First-principles data

ordered InTe0.5Se0.5 (space group Cm, no. 8), sheet, number of layers: 1 by LDA (remark: doubtful) -> CBM depth below vacuum 3.94 eV
GaCuZrSe3 (space group Cmcm, no. 63), (110) face, film 10.8 angstroms in thickness by r²SCAN -> CBM depth below vacuum 4.22 eV
α-TeO2, (101) face, film 4.1 angstroms in thickness by LDA -> CBM depth below vacuum 3.94 eV
CdCN2 (space group R-3m, no. 166), (11-20) face, film 15.9 angstroms in thickness by LDA -> CBM depth below vacuum 3.17 eV
HfTiS4 (space group C2/m), sheet, 1 layer by SCAN+rVV10 -> CBM depth below vacuum 5.66 eV
vacancy-ordered double perovskite ZrRb2Cl6, (111) face, film 17.5 angstroms in thickness by HSE -> CBM depth below vacuum 2.81 eV
ordered Sr0.8Ca0.2O (space group I4/m, no. 87), (110) face, film 5.6 angstroms in thickness by r²SCAN -> CBM depth below vacuum 1.04 eV
PtSn2S6 (space group C2/m, no. 12), sheet, number of layers: 2 by rVV10 -> CBM depth below vacuum 5.10 eV